{"compound": "hydroxylated monoclinic ZrO2 (-111) surface with a bridging OH density of 4.5 nm⁻²", "system": "reaction MoCl5 → MoCl4* + Cl* at a full inhibitor layer of aniline (bound by aniline + OH* → C6H6N* + H2O; 2.3 per nm²), less one molecule per cell,, 1.33 nm² cell", "method": "r2SCAN+rVV10", "Bader charge on the reacting Zr atom in the transition state [e]": 2.67, "Bader charge on the reacting O atom in the transition state [e]": -1.21, "Bader charge on the reacting Mo atom in the transition state [e]": 2.00, "Bader charge on the reacting Cl atom in the transition state [e]": -0.72}